Simulation summary

We ran r2SCAN ΔSCF on r2SCAN+rVV10 geometries on a Cl atom (in C2H6ClSi; bonded to Si, and to Hf of the surface) of reacted SiMe2Cl2 (split into C2H6ClSi (on Hf and O) and Cl (on Hf)) on hydroxylated monoclinic HfO2(-111), with 2.3 terminal OH and 2.3 bridging OH per nm² (coverage 0.76 per nm²) (remark: its lab check passed, but had no case like this; other products may be lower) and found that its BE(Cl 2p3/2) relative to E_vac of the surface prior to adsorption (single-line experimental calibration) is 204.80 eV.